Calculated properties

Ge1 O8 Si2 Sn1 (Immm) was studied in rigid-ion Morse (force field), where its volume per atom equals 9.5 A^3/atom.

Within LDA, Ge1 Ti1 Y1 (P4/nmm) (biaxially strained by +1.2% in the (001) plane) is found to have a calculated energy gap of 0.00 eV.